With DFT-PBEsol, we obtain for the band of the Si-O stretch of OH bonded to Si (2 modes per cell) at the reacting site before the step O-H* + HfCl4 → O-HfCl3* + HCl on (0001) surface of α-quartz SiO2 bearing 9.7 geminal silanols per nm² (A_cell = 1.4 nm²) an average interatomic distance in the bonds that stretch of 1.626 Å.